- Ba2CaAu3Bi4 (P-4m2, no. 115): r2SCAN+rVV10 imaginary part of the dielectric constant due to interband transitions at 0.5 eV 15, imaginary part of the dielectric constant due to interband transitions at 0.75 eV 16, imaginary part of the dielectric constant due to interband transitions at 1 eV 11, imaginary part of the dielectric constant due to interband transitions at 1.25 eV 15, imaginary part of the dielectric constant due to interband transitions at 1.5 eV 17, imaginary part of the dielectric constant due to interband transitions at 2 eV 15
- W2MoAl4Ge2 (C2): r²SCAN imaginary part of the dielectric constant due to interband transitions at 3 eV 14, imaginary part of the dielectric constant due to interband transitions at 5 eV 19
- CaLaRh2As2 (Imm2, no. 44): r²SCAN imaginary part of the dielectric constant due to interband transitions at 0.5 eV 49, imaginary part of the dielectric constant due to interband transitions at 0.75 eV 25, imaginary part of the dielectric constant due to interband transitions at 1 eV 30, imaginary part of the dielectric constant due to interband transitions at 1.25 eV 21, imaginary part of the dielectric constant due to interband transitions at 1.5 eV 21, imaginary part of the dielectric constant due to interband transitions at 2 eV 17
- YSc4As5 (Immm): r²SCAN imaginary part of the dielectric constant due to interband transitions at 0.5 eV 2.9, imaginary part of the dielectric constant due to interband transitions at 0.75 eV 0.52, imaginary part of the dielectric constant due to interband transitions at 1 eV 3.7, imaginary part of the dielectric constant due to interband transitions at 1.25 eV 15, imaginary part of the dielectric constant due to interband transitions at 1.5 eV 16, imaginary part of the dielectric constant due to interband transitions at 2 eV 14